orthorhombic CaVO3 (Pnma, #62) by r2SCAN => crystal density 4.33 g cm⁻³, decomposition energy (negative if stable) -14 meV/atom, cohesion energy 6.08 eV/atom [experiment: density 4.291 g/cm³ (perovskite type, X-ray cell volume)]
orthorhombic CuTl2As (Cmcm, #63) by r2SCAN => crystal density 8.81 g cm⁻³, decomposition energy (negative if stable) 57 meV/atom, cohesion energy 2.73 eV/atom, density of states at the Fermi energy 0.19 per eV per atom
monoclinic Cu3PSe3S (Cm, #8) by r²SCAN+rVV10 => crystal density 5.28 g cm⁻³, decomposition energy (negative if stable) 11 meV/atom, cohesion energy 3.62 eV/atom
orthorhombic Bi4O4S3 (Amm2, #38) by r2SCAN => crystal density 8.03 g cm⁻³, decomposition energy (negative if stable) 72 meV/atom, cohesion energy 3.59 eV/atom